With DFT (PBEsol), we obtain for Sr2InMnO5F (space group Pmmm) (remark: not the ground state) a total magnetic moment per atom of 0.30 μB per atom.
With DFT (PBEsol), we obtain for RuCoNi (space group #107) (at the lattice parameters of FeCoNi) (remark: doubtful) a total magnetic moment per atom of 0.12 μB per atom.
Calculations on Fe4CoNi (space group #38) (under +2.25% shear between [010] and [100]) with DFT (PBEsol) yield a total magnetic moment per atom of 2.17 μB per atom.
With DFT (PBE), we obtain for Ru2Ge3 (space group #139) a total magnetic moment per atom of 0.20 μB per atom.